DFT results

Sn$_2$Ge$_6$S$_3$Se$_5$ (Pm), freestanding sheet, 1-layer by rev-vdW-DF2 => hole eff. mass (directional harmonic avg.) 0.322 m₀
InGaSSe (R3m) by PBE+D3(BJ) => hole eff. mass (directional harmonic avg.) 0.215 m₀, Hill shear modulus 16.98 GPa, Young's modulus (Voigt–Reuss–Hill average) 42.98 GPa, elastic stiffness constant C$_{11}$ 81.01 GPa, elastic stiffness constant C$_{12}$ 23.87 GPa
Hf$_3$ZrSeS$_7$, freestanding sheet by DFT-PBE => hole eff. mass (directional harmonic avg.) 0.246 m₀, mixing energy relative to isostructural Hf$_3$ZrS$_8$ and Hf$_3$ZrSe$_8$ sheets 0.540 meV atom⁻¹
ZnSn3O4 (I4mm) by r²SCAN+D3(BJ) => hole eff. mass (directional harmonic avg.) 1.010 m₀
Pb$_3$SnI$_8$ (P2/m) by PBE+D3(BJ) => hole eff. mass (directional harmonic avg.) 1.041 m₀, Hill shear modulus 6.42 GPa, Young's modulus (Voigt–Reuss–Hill average) 16.60 GPa, ν (Hill average) 0.294
W$_3$MoS$_2$O$_6$ (Cm) by PBE+D3(BJ) => hole eff. mass (directional harmonic avg.) 0.635 m₀
CdI2-type HfSe$_2$, freestanding sheet, 1-layer by DFT (LDA) => hole eff. mass (directional harmonic avg.) 0.165 m₀
SbPO4 (P21/m), sheet, 1 layer by r²SCAN+rVV10 => hole eff. mass (directional harmonic avg.) 1.345 m₀